DFT results

Within RPBE//r2SCAN+rVV10, Si$_{0.5}$Ge$_{0.5}$(100)-(2×1), each dimer atom carrying one H, after 1.6 HCl per nm² have adsorbed (lateral cell area of 1.23 nm²) (remark: a rebuilt layer, which a real surface needn't reach; one random arrangement of the alloy; r2SCAN+rVV10 missed its lab check on level shifts) is found to have a vacuum level offset between the modified and unmodified surfaces (modified minus unmodified), referenced to the bulk-like region of the slab of 0.33 eV. Within transition-state theory on rev-vdW-DF2//r2SCAN+rVV10, the reaction Mo(MeCp)(CO)2(NO) → O* + C8H7MoNO2* (Mo(MeCp)(CO)2(NO) = dicarbonyl(methylcyclopentadienyl)(nitrosyl)molybdenum) at a full inhibitor layer of (dimethylamino)trimethylsilane (bound by SiMe3(NMe2) → SiC5H14N* + ½ H2; 2.0 per nm²) on bare W(110) slab (1.48 nm² supercell, gas pressure 10 Pa) (remark: not checked against measurements; from a constrained structure, not a true saddle; the inhibitors move aside, over an unknown barrier; the top may be a constrained point on the way into the layer; with estimated vibrations) is found to have a base-10 logarithm of the per-site net rate in s⁻¹ at 150 °C, assuming no competing reactions of -6.5, a base-10 logarithm of the per-site net rate in s⁻¹ at 250 °C, assuming no competing reactions of -6.2 and a base-10 logarithm of the per-site net rate in s⁻¹ at 350 °C, assuming no competing reactions of -5.9. Within LC-ωPBE-D3(BJ)/SMD//B3LYP-D4 with no outer waters, the aqueous conversion of [Sn(C6H6O7)(OH)2(H2O)2] (distorted octahedral, singlet, ligand bound by 1 alcohol O and 1 carboxyl O, protonated at carboxyl O ×2) to [Sn(C6H5O7)(OH)(H2O)2] (octahedral, singlet, ligand bound by 1 alcohol O and 2 carboxyl O, protonated at carboxyl O) (balanced by liquid water; ligand, in any protonation state: citrate) (remark: not checked against measurements) is found to have a standard Gibbs energy change at 25 °C of -4.9 kJ/mol. Within LAK on r2SCAN geometries, an In atom (with a share of the trapped electrons; neighbours O at 2.06, 2.15 and 2.16 Å; nearest metal In at 2.87 Å; 3.64 Å from the defect) at an O vacancy holding one H (charge -1; as H on metal; the missing O was bonded to 2 In and 1 Zn; nearest metals In at 2.0 Å, In at 2.1 Å, Zn at 2.4 Å, Ga at 2.8 Å and Ga at 2.9 Å) in InGaZnO$_4$ in the amorphous phase (remark: such values missed their lab check, which had only other elements; a learned potential made the glass; metals trap two of the electrons, and in HSE06 such forms are almost never as stable as charge +1) is found to have a ¹¹⁵In quadrupolar coupling constant C_Q of -299 MHz and an asymmetry η$_Q$ of the quadrupole coupling tensor of 0.19. Within r2SCAN+rVV10, initially clean InP(110) after adsorption of 1.4 Cl atoms per nm² (lateral cell area of 1.47 nm²) (remark: from a provisional projection) is found to have an initial-state average ICOHP of the back bonds to P left unbroken, for surface In that gains 1 added Cl neighbours of -4.89 eV and an ICOHP_avg,after of retained In–P back bonds for surface In coordinated by 1 added Cl of -4.26 eV. Within r2SCAN, a Li-for-Ti substitution in TiN (remark: not checked against measurements) is found to have a relaxation volume ΔV$_{rel}$ of -2.1 Å3, a dE_f/dε for biaxial strain in the (001) plane, tension positive of 61 meV/% and a strain derivative of the defect formation energy under uniaxial tension along [100] of 25 meV/%. Within r2SCAN, an excess nitrogen atom in a-Ru$_{50}$Ta$_{50}$ (in one cell, at the most stable site, with nearby atoms Ta 2.09, Ta 2.12, Ta 2.13, Ta 2.15, Ru 2.16, Ru 2.40 Å away) (remark: a learned potential made the glass) is found to have a q$_{Bader}$(N) of -1.58 e, an approximate partial volume of N of 5.1 Å3 and a Δr$_{max}$ over all host atoms (found for Ta) of 0.45 Å. gaseous Ru(allyl)I(CO) (name: (allyl)(carbonyl)iodoruthenium) was studied in ωB97M-V//ωB97X-D3(BJ), where its Ru 4d character of the vertically ionized orbital equals 74 %, its I 5p character of the vertically ionized orbital equals 12 %, its C 2p character of the vertically ionized orbital equals 6 %, its Ru 5s character of the vertically ionized orbital equals 5 % and its root-mean-square radius of the orbital emptied on vertical ionisation equals 1.5 Å. 1/2[1$\bar{1}$0](111) slip in InAs (F$\bar{4}$3m, no. 216) (shuffle set, free-hole concentration of 10×10²⁰ cm⁻³) was studied in r2SCAN (remark: not checked against measurements), where its γ$_{us}$ (normal relaxation only) equals 830 mJ/m², its normalized displacement at the GSFE curve maximum, with atoms relaxed only normal to the fault plane equals 0.5 and its theoretical shear strength from the maximum slope of the γ-surface slip path, with relaxation only perpendicular to the slip plane equals 6.51 GPa. Al substituting for Co at the coincidence interface of Si-terminated CoSi2(111) with N-terminated WC-type TaN(0001) (one solute atom per 0.86 nm², with TaN strained -2.2% and -2.2% to fit a 7:12 surface-cell match at 10.9° rotation) was studied in PBEsol (remark: not checked against measurements; an idealized interface, with no sites tried inside the TaN; a lower structure may exist; the clean interface may be only metastable), where its E$_{seg}$ at the most stable segregation site, relative to a substitutional site in bulk CoSi$_2$ (negative if bound) equals -2.29 eV. Within optB88-vdW//r2SCAN+rVV10, tricarbonyl(trimethylenemethane)ruthenium adsorbed on a full inhibitor layer of (dimethylamino)trimethylsilane (bound by SiMe3(NMe2) → SiC3H9* + C2H6N*; 1.3 per nm²), less one molecule per cell, on bare TiSi$_2$(001) in the C54 phase (lateral cell area: 1.57 nm²) (remark: not checked against measurements; the adsorbed molecule has taken so much charge that it has all but reacted; the slab has a lower form) is found to have an adsorption energy for molecular (undissociated) adsorption, negative if favorable of -2.93 eV. Within ωB97M(2)//PBE0-D3(BJ), the gas-phase reaction CH3I → CH2I + H is found to have a BDE at 298 K of 424.1 kJ/mol. gaseous GeMe3(SiCl3)⁻ (doublet, anion of: trimethyl(trichlorosilyl)germane) was studied in ωB97X-D3(BJ), where its distance between the central Ge atom and a coordinating C atom equals 1.964 Å, its germanium–silicon distance equals 2.369 Å, its θ$_{min}$(C–Ge–C) equals 107 °, its ∠(C–Ge–C)_max equals 108 °, its minimum bond angle θ(C–Ge–Si) equals 110 ° and its maximum C–Ge–Si valence angle equals 112 °. Sn_6 on bare Si(100)-p(2×2) with tilted (buckled) dimers (most stable configuration found, no reaction with the surface) was studied in rev-vdW-DF2 (remark: the same calculation in r2SCAN+rVV10 missed its lab check; a larger cell may hold a lower, longer shape; the flat form isn't level), where its dissociation energy into adsorbed 4-atom and 2-atom clusters equals 0.43 eV and its dissociation energy into adsorbed 3-atom and 3-atom clusters equals 0.04 eV. the gas-phase reaction SiH3CH3 → CH3 + SiH3 was studied in a collision-limit estimate on r2SCAN-D4//PBE0-D3(BJ) with Lindemann falloff (remark: not checked against measurements), where its log10(k$_{max}$ / s⁻¹) at 300 °C in 100 Pa N$_2$, with k$_{max}$ an upper bound on the rate constant equals -13.6. The reaction [C6H17N2Si]* + HfCp(NMe2)3 → NMe2* + [C6H17N2Si]Hf(C5H5)(NMe2)2* (HfCp(NMe2)3 = (cyclopentadienyl)tris(dimethylamido)hafnium) at a full inhibitor layer of bis(dimethylamino)dimethylsilane (bound by SiMe2(NMe2)2 → SiC6H17N2* + ½ H2; 1.9 per nm²) on bare Ru(0001) slab (lateral cell area: 1.57 nm²) was studied in rev-vdW-DF2//r2SCAN+rVV10 (remark: not checked against measurements; a structure isn't fully relaxed; from a constrained structure, not a true saddle), where its apparent activation energy relative to the separated reactants equals 2.78 eV and its activation barrier from the adsorbed state equals 3.44 eV.